First-principles data

RhCo2 [Fd-3m] by GGA-PBEsol -> lowest Γ-point phonon frequency excluding acoustic modes (imaginary reported as negative) 110.2 1/cm
TiCo3Pd5 intermetallic [Imm2] by SevenNet-l3i5 (machine-learned potential) -> lowest Γ-point phonon frequency excluding acoustic modes (imaginary reported as negative) 93.11 1/cm
CaIn2I4 (calcium indium iodide) [C2/m] by PET-MAD-S 1.6 (machine-learned potential) -> lowest Γ-point phonon frequency excluding acoustic modes (imaginary reported as negative) 25.99 1/cm
Al2SeS [P2/m] by GGA-PBEsol -> lowest Γ-point phonon frequency excluding acoustic modes (imaginary reported as negative) 57.73 1/cm
B1 lead monosulfide, (110)-plane biaxial strain: +0.5% by GGA-PBEsol -> lowest Γ-point phonon frequency excluding acoustic modes (imaginary reported as negative) 60.94 1/cm
Ba2MgCd4Al3 [P-4m2] by MACE-MPA-0 (machine-learned potential) -> lowest Γ-point phonon frequency excluding acoustic modes (imaginary reported as negative) 48.04 1/cm
Sr2GaP2O8F2 [P21/c], -0.75% biaxial strain in the (001) plane by r²SCAN -> lowest Γ-point phonon frequency excluding acoustic modes (imaginary reported as negative) 60.42 1/cm
CdAl2O4 [R3m] by SevenNet-0 (machine-learned potential) -> lowest Γ-point phonon frequency excluding acoustic modes (imaginary reported as negative) -35.34 1/cm
Hf5C4O [R-3m] by SevenNet-l3i5 (machine-learned potential) -> lowest Γ-point phonon frequency excluding acoustic modes (imaginary reported as negative) 54.24 1/cm
Cu3Ag intermetallic [P6_3/mmc] by MACE-MPA-0 (machine-learned potential) -> lowest Γ-point phonon frequency excluding acoustic modes (imaginary reported as negative) 67.46 1/cm
carbon dioxide [Pnma] by r²SCAN+D3(BJ) (remark: doubtful: two programs disagree under rVV10) -> lowest Γ-point phonon frequency excluding acoustic modes (imaginary reported as negative) 44.32 1/cm
NaCdI3 [R-3] by GGA-PBEsol -> lowest Γ-point phonon frequency excluding acoustic modes (imaginary reported as negative) 35.02 1/cm, ε∞ (isotropic average) 4.585, static refractive index n(0) averaged over directions 2.141, ne − no -0.058
ZrTi2S (zirconium titanium sulfide) [Cmcm] by HSE -> lowest Γ-point phonon frequency excluding acoustic modes (imaginary reported as negative) 126.4 1/cm
LiGe2P3 [Imm2] by GGA-PBEsol -> lowest Γ-point phonon frequency excluding acoustic modes (imaginary reported as negative) 64.88 1/cm
Ti4Mo3 [C2/m] by EAM (force field) -> lowest Γ-point phonon frequency excluding acoustic modes (imaginary reported as negative) 139.4 1/cm
Sc3Hf2TaPt6 [Cmmm] by GGA-PBEsol -> lowest Γ-point phonon frequency excluding acoustic modes (imaginary reported as negative) -35.20 1/cm
Co2Ni3Al3 intermetallic [P4/mmm] by PET-OMat-S (machine-learned potential) -> lowest Γ-point phonon frequency excluding acoustic modes (imaginary reported as negative) 114.1 1/cm
LaAg6Si2 (lanthanum silver silicide) [P4/mmm] by PET-OMAD-S (machine-learned potential) -> lowest Γ-point phonon frequency excluding acoustic modes (imaginary reported as negative) 77.37 1/cm
CrAuPd6 [P4/mmm] by GGA-PBEsol (remark: not the ground state) -> lowest Γ-point phonon frequency excluding acoustic modes (imaginary reported as negative) 90.12 1/cm
GaIn3P2Sb2 [Amm2] by MACE-MPA-0 (machine-learned potential) -> lowest Γ-point phonon frequency excluding acoustic modes (imaginary reported as negative) 40.61 1/cm
RuPt3Al4 intermetallic [P4/mmm] by HSE -> lowest Γ-point phonon frequency excluding acoustic modes (imaginary reported as negative) -33.80 1/cm
Ni3Co3Ge2Si4 [Pm] by MACE-MPA-0 (machine-learned potential) -> lowest Γ-point phonon frequency excluding acoustic modes (imaginary reported as negative) 103.2 1/cm
PbCu8Ca4GeAs6 [I-42m] by PET-OMAD-S (machine-learned potential) -> lowest Γ-point phonon frequency excluding acoustic modes (imaginary reported as negative) 18.34 1/cm
Li2CuBiS4 [I-42m] by MACE-MPA-0 (machine-learned potential) -> lowest Γ-point phonon frequency excluding acoustic modes (imaginary reported as negative) 72.62 1/cm